DFT results

## CoPt2 (I41/amd), (001) surface, 11.4 Å film
MACE-MPA-0 (machine-learned potential) results
surface energy per unit area: 2.37 J m⁻²

## In5GaP3Sb3 (#156), Bi_Sb defect (site 1 of 3), 1 in 9
BLYP+D3 results
remark: doubtful: it includes the strain energy of another functional's geometry
ΔE_sub: 0.41 eV

## SrLaSi4 (#119), (1 0 0) surface, 6.6 Å film
MS-PBEl results
remark: doubtful: it includes the strain energy of another functional's geometry
surface energy per unit area: 0.88 J m⁻²

## Pt4Cu (#87), (1 1 0) surface, 12.9 Å film
r²SCAN results
mean nearest-neighbor separation: 2.645 Å
slab thickness between the outermost nuclei: 11.70 Å
minimum nearest-neighbour distance: 2.582 Å

## Pt2BiSe3 (#166), In_Bi defect, 1 in 4
OFR2 results
remark: doubtful: it includes the strain energy of another functional's geometry
ΔE_sub: -0.59 eV

## GaAlSb2 (#122), As_Sb defect, 1 in 16
HSE06 results
calculated largest eigenvalue gap in the neighborhood of the Fermi level: 1.235 eV
calculated HOMO-LUMO gap: 1.235 eV

## VSnS4 (#14), (0 0 1) surface, 6.2 Å film
PBEsol results
largest local magnetic moment (spin contribution): 0.839 μ_B

## Ni2BiS (#51)
vdW-DF2 results
remark: doubtful: it includes the strain energy of another functional's geometry
ΔEf: -0.10 eV per atom

## Cd5S3Te2 (#160), (11-20) surface, 4.3 Å film
HSE06 results
electron affinity: 3.32 eV

## InGa2Al2Sb5 (#8), (0 1 0) surface, 4.4 Å film
r²SCAN results
surface energy per unit area: 0.46 J m⁻²

## CaAu3Zn3 (P63/m), (0001) surface, 6.3 Å film
HSE12 results
remark: doubtful: it includes the strain energy of another functional's geometry
surface energy per unit area: 0.87 J m⁻²

## wurtzite MgSe (#186), I_Se defect, 1 in 36
HSE06 results
ΔE_sub: 2.73 eV

## SrRhO6I (#149)
BEEF-vdW results
hole effective mass mh* harmonically averaged over directions: 3.996 mₑ

## CeRuSn (C2/m), (001) surface, 9.6 Å film
PBEsol results
work function φ: 4.16 eV

## HfZrS3Te (P-3m1), Br substituting for S (site 3 of 3), 1 in 18
rVV10 results
density of states within about 0.4 eV of the Fermi energy: 0.316 states/eV per atom

## WSnS2Se2 (Cm), sheet, 2 layers
HISS results
calculated band gap: 0.00 eV

## CaZnGe (#194), (11-20) surface, 4.2 Å film
r²SCAN results
surface energy per unit area: 1.05 J m⁻²

## Ti2Ni2Al (#127), Ag_Ni defect, 1 in 12
PET-OMat-S (machine-learned potential) results
ΔE_sub: 1.42 eV

## InAl3P2Sb2 (#160), (11-20) surface, 4.2 Å film
N12-SX results
ionization potential (IP): 5.70 eV

## PdTe2 (P-3m1)
r²SCAN results
density of states within about 0.4 eV of the Fermi energy: 0.471 states/eV per atom

## Ruddlesden–Popper Ba3Sn2O7, Bi_Sn defect, 1 in 4
PBEsol results
remark: doubtful
net spin magnetic moment per cell: 0.375 μ_B
largest local magnetic moment (spin contribution): 0.069 μ_B

## chalcopyrite CuGaTe2, Cr_Cu defect, 1 in 10
GW (G0W0 from r2SCAN) results
calculated largest eigenvalue gap in the neighborhood of the Fermi level: 0.516 eV
calculated HOMO-LUMO gap: 0.516 eV
measured: undoped CuGaTe2 (chalcopyrite, I-42d): band gap = 1.23 eV

## LaH2Cl (#166), two-dimensional structure, 1 layer
TASK results
ionization potential (IP): 6.53 eV

## LaRh2Zn5 (#71), In_Zn defect (9-fold site), 1 in 20
WC results
remark: doubtful: it includes the strain energy of another functional's geometry
ΔE_sub: 0.01 eV